Calculated properties

La2Sc3Ga2N7 (I4mm); MS0; average DOS within approximately ±0.4 eV of the Fermi level 0.232 states/eV per atom
trigonal intermetallic NiAg2CuIn2 (P3m1); r2SCAN; a 4.510 Å; cell length c 5.618 Å; crystal density 9.525 g/cm^3; nearest-neighbor distance averaged over all atoms 2.688 Å
hexagonal barium gold copper arsenide (Ba2AuCuAs2) (P-6m2); OFR2 (remark: doubtful: it includes the strain energy of another functional's geometry); E_form -0.92 eV atom⁻¹
monoclinic AlSc4SiNO8 (P21/c); PBEsol (remark: without LO-TO splitting); highest optical phonon frequency at Γ 1031 cm^-1